Simulation summary

Calculations on a 2D sheet of HfS$_{3}$Se$_{3}$Zr$_{2}$ (R3) (3 layers) with r²SCAN+D3(BJ) yield a CBM effective mass of 0.48 m_e.